Calculated properties

With dielectric-dependent r2SCAN hybrid on r2SCAN geometries, we obtain for Sc on Ga's site at the threading screw (c-type) dislocation in GaN (space group P63mc, hexagonal) (pure screw, b = [0001] along its own line, minimum-energy core found, single defect in a cell 10.4 Å long along the line) (remark: the same calculation in r2SCAN missed its lab check in Si) a dislocation binding energy of the defect with charge 0, positive if attractive of 0.92 eV.
With r2SCAN, we obtain for Ge on In's site at the P core of the perfect 60° dislocation in InP (space group F-43m, cubic) (Burgers vector 1/2⟨110⟩, line along ⟨110⟩, glide plane (111), core structure: glide set, with a 5/7 ring and a single period, one defect per 16.7 Å of line) (remark: this method missed its lab check in Si; includes the potential of a charged line, which depends on the cell) a binding energy to the dislocation (positive = attractive) at a Fermi level 0.53 eV above the VBM of 0.71 eV and a binding energy to the dislocation (positive = attractive) at a Fermi level 0.89 eV above the VBM of 0.71 eV.
With r2SCAN on PBEsol geometries, we obtain for Nb on Ta's site at the 1/2⟨111⟩ 71° mixed dislocation in Ta (space group Im-3m, cubic) (slip vector 1/2⟨111⟩ on (110), line sense along ⟨111⟩, one defect per 8.5 Å of dislocation length) (remark: this method missed its lab check) an Eb to the dislocation, positive if attractive of 0.05 eV.
Calculations on P on Ga's site at the Ga core of the 90° Shockley partial in GaAs (space group F-43m, cubic) (Burgers vector 1/6⟨112⟩, line along ⟨110⟩, glide plane (111), core structure: glide set, with the double-period reconstruction, one defect per 16.0 Å of line) with r2SCAN (remark: this method missed its lab check in Si; includes the potential of a charged line, which depends on the cell) yield a binding energy to the dislocation (positive = attractive) at a Fermi level 0.21 eV above the VBM of 1.77 eV and a binding energy to the dislocation (positive = attractive) at a Fermi level 0.82 eV above the VBM of 1.61 eV.
With r2SCAN, we obtain for Ta on Si's site at the perfect screw dislocation in Si (space group Fd-3m, cubic) (Burgers vector 1/2⟨110⟩, line along ⟨110⟩, core structure: glide set, reconstructed with a double period, one defect per 15.4 Å of line) (remark: this method missed its lab check) a dislocation binding energy of the defect with charge 0, positive if attractive of 1.58 eV, a dislocation binding energy of the defect with charge +1, positive if attractive of 1.53 eV and a dislocation binding energy of the defect with charge -1, positive if attractive of 1.57 eV.
With dielectric-dependent r2SCAN hybrid on r2SCAN geometries, we obtain for Ge on As's site at the As core of the 90° Shockley partial in BAs (space group F-43m) (Burgers vector 1/6⟨112⟩, line along ⟨110⟩, glide plane (111), core structure: glide set, with the double-period reconstruction, one defect per 13.5 Å of line) (remark: the same calculation in r2SCAN missed its lab check in Si; the clean core has a lower form, which was corrected for; includes the potential of a charged line, which depends on the cell) a dislocation binding energy of the defect with charge -1, positive if attractive of 1.20 eV.
With HSE06 on r2SCAN geometries, we obtain for Sb on Al's site at the Al core of the 30° Shockley partial in AlSb (space group F-43m, cubic) (Burgers vector 1/6⟨112⟩, line along ⟨110⟩, glide plane (111), core structure: glide set, with its core atoms paired along the line, one defect per 17.5 Å of line) (remark: the same calculation in r2SCAN missed its lab check in Si; includes the potential of a charged line, which depends on the cell) a dislocation binding energy of the defect with charge +1, positive if attractive of 1.11 eV and a dislocation binding energy of the defect with charge +2, positive if attractive of 1.45 eV.
With PBEsol, we obtain for Au on Al's site at the 1/2⟨110⟩ 60° dislocation in Al (space group Fm-3m) (Burgers vector 1/2⟨110⟩, line along ⟨110⟩, glide plane (111), one defect per 8.5 Å of line) (remark: the same calculation in r2SCAN missed its lab check) an Eb to the dislocation, positive if attractive of 0.14 eV.
With r2SCAN, we obtain for Si on P's site at the Al core of the 30° Shockley partial in AlP (space group F-43m) (Burgers vector 1/6⟨112⟩, line along ⟨110⟩, glide plane (111), core structure: glide set, with its core atoms paired along the line, one defect per 15.5 Å of line) (remark: this method missed its lab check in Si; includes the potential of a charged line, which depends on the cell) an Eb to the dislocation, attraction positive, EF − E_VBM = 55% of Eg, q = +1 at the core and -1 in the bulk of 0.85 eV, a dislocation binding energy of the defect with charge +1, positive if attractive of 2.43 eV and a dislocation binding energy of the defect with charge -1, positive if attractive of 0.18 eV.
With PBEsol, we obtain for Ta on Mo's site at the ⟨100⟩ edge dislocation in Mo (space group Im-3m, cubic) (b = ⟨100⟩, line direction ⟨011⟩, slip plane (011), defect spacing of 8.9 Å along the line) (remark: the same calculation in r2SCAN missed its lab check in other metals) an Eb to the dislocation, positive if attractive of 0.23 eV.
Calculations on O on P's site at the P core of the Lomer edge dislocation in GaP (space group F-43m, cubic) (Burgers vector 1/2⟨110⟩, line along ⟨110⟩, glide plane (001), core structure: 5/7 ring, one defect per 15.4 Å of line) with HSE06 on r2SCAN geometries (remark: the same calculation in r2SCAN missed its lab check in Si; includes the potential of a charged line, which depends on the cell; the crystal between the cell's cores is strongly sheared) yield an Eb to the dislocation (Eb > 0 attractive), EF at midgap, q_core = -1, q_bulk = +1 of 1.57 eV, a dislocation binding energy of the defect with charge +1, positive if attractive of 1.43 eV and a dislocation binding energy of the defect with charge -1, positive if attractive of 2.19 eV.
With dielectric-dependent r2SCAN hybrid on r2SCAN geometries, we obtain for N on S's site at the Zn core of the 30° Shockley partial in ZnS (space group F-43m) (Burgers vector 1/6⟨112⟩, line along ⟨110⟩, glide plane (111), core structure: glide set, unreconstructed, one defect per 15.2 Å of line) (remark: the same calculation in r2SCAN missed its lab check in Si; includes the potential of a charged line, which depends on the cell) a dislocation binding energy of the defect with charge -1, positive if attractive of 0.90 eV.
Calculations on Ti on Ge's site at the 30° Shockley partial in Ge (space group Fd-3m, cubic) (Burgers vector 1/6⟨112⟩, line along ⟨110⟩, glide plane (111), core structure: glide set, with its core atoms paired along the line, one defect per 16.1 Å of line) with HSE06 on r2SCAN geometries (remark: the same calculation in r2SCAN missed its lab check in Si; an electronic state is unsure) yield an Eb to the dislocation (Eb > 0 attractive), EF at midgap, q_core = 0, q_bulk = -1 of 0.87 eV and a dislocation binding energy of the defect with charge 0, positive if attractive of 0.88 eV.